First-principles data

According to r²SCAN, Sr2LaNi9 in R-3m has a Bader volume averaged over Sr sites of 16.4 Å3, a Bader volume averaged over La sites of 19.5 Å3 and a Bader volume averaged over Ni sites of 14.6 Å3.